Computed values

* amorphous In-Ga-Zn-O (In:Ga:Zn = 4:1:1), In atom (bonded to 6 O; to 5 O without the defect; 3.70 Å from the defect) at an O vacancy (charge 0; the missing O was bonded to 4 In; nearest metals In at 1.8 Å, In at 2.1 Å, In at 2.2 Å, In at 2.8 Å and In at 3.5 Å): LAK on r²SCAN geometries (remark: such values missed their lab check, which had only other elements; a learned potential made the glass; includes a lasting rearrangement of the glass) C_Q(¹¹⁵In) 124 MHz
* amorphous In-Ga-Zn-O (In:Ga:Zn = 3:1:2), In atom (bonded to 6 O; 3.95 Å from the defect) at interstitial H (charge -1; as a hydroxyl; nearest metals In at 2.5 Å, In at 2.6 Å, Zn at 2.6 Å, Zn at 2.7 Å and Zn at 2.7 Å): DFT (r2SCAN) (remark: such values missed their lab check, which had only other elements; a learned potential made the glass; metals trap two of the electrons, and in HSE06 such forms are almost never as stable as charge +1; includes a lasting rearrangement of the glass) C_Q(¹¹⁵In) -152 MHz, quadrupolar asymmetry parameter η_Q 0.64
* indium gallium oxide (amorphous, 2 In per 1 Ga), In atom (bonded to 6 O at 2.09 to 2.52 Å), quenched structure 3, no defects: r²SCAN with semicore states (remark: such values missed their lab check, which had only other elements; a learned potential made the glass) C_Q(¹¹⁵In) 380 MHz
* indium zinc oxide (amorphous, 2 In per 1 Zn), In atom (bonded to 5 O; 3.95 Å from the defect) at interstitial H (charge -1; as H on metal; nearest metals In at 1.7 Å, Zn at 1.8 Å, In at 2.1 Å, In at 3.3 Å and In at 3.4 Å): HSE06 on r²SCAN geometries (remark: such values missed their lab check, which had only other elements; a learned potential made the glass; usually not the lowest form at this charge) C_Q(¹¹⁵In) -261 MHz
* indium gallium oxide (amorphous, 3 In per 1 Ga), In atom (bonded to 6 O; 3.60 Å from the defect) at interstitial H (charge +1; as a hydroxyl; nearest metals In at 2.6 Å, In at 2.6 Å, In at 2.6 Å, In at 2.8 Å and In at 3.2 Å): HSE06 on r²SCAN geometries (remark: such values missed their lab check, which had only other elements; a learned potential made the glass; includes a lasting rearrangement of the glass) C_Q(¹¹⁵In) 251 MHz
* amorphous In-Ga-Zn oxide (In:Ga:Zn = 5:1:6), In atom (bonded to 7 O at 2.20 to 2.52 Å), defect-free, quenched sample 7: r²SCAN with semicore states (remark: such values missed their lab check, which had only other elements; a learned potential made the glass) C_Q(¹¹⁵In) 152 MHz
* amorphous In-Ga-Zn-O (In:Ga:Zn = 2:1:3), In atom (bonded to 6 O; 2.18 Å from the defect) at an O vacancy with one H 3.7 Å away (charge +1; as H on metal; the missing O was bonded to 3 In and 2 Zn; the metals nearest to the vacant site are Zn at 2.2 Å, In at 2.2 Å, In at 2.3 Å, In at 2.5 Å and Zn at 2.5 Å): HSE06 on r²SCAN geometries (remark: such values missed their lab check, which had only other elements; a learned potential made the glass) C_Q(¹¹⁵In) 145 MHz
* amorphous In-Ga-Zn oxide (In:Ga:Zn = 1:1:2), In atom (bonded to 5 O at 2.04 to 2.25 Å), defect-free, quenched sample 8: LAK on r²SCAN geometries (remark: such values missed their lab check, which had only other elements; a learned potential made the glass) C_Q(¹¹⁵In) 143 MHz